Simulation summary

[rev-vdW-DF2] SiO2 (amorphous, surface OH: 4.1 nm⁻²), band of the O-H stretch of OH bonded to Si (2 modes per cell) at the reacting site after the step O-H* + O-HfBr3* → (O)2HfBr2* + HBr (earlier: HfBr4 binds at O-H and loses Br as HBr), 1.5 nm² per periodic cell (remark: not checked against measurements; one small patch, and a learned potential made the glass; the product may have lower forms): out-of-plane IR intensity per cell = 28 km/mol
[PBEsol] Si(100)-(2×1) with the dangling bond of each dimer atom saturated by H, band of the bend of SiH bonded to three Si (mixed with the symmetric Si-C stretch of CH3 bonded to Si; 2 modes per cell) at the reacting site after the step Si-H* + SiMe3Cl → Si-SiMe3* + HCl, 1.2 nm² per periodic cell (remark: not checked against measurements; the product may have lower forms): out-of-plane IR intensity per cell = 4.6 km/mol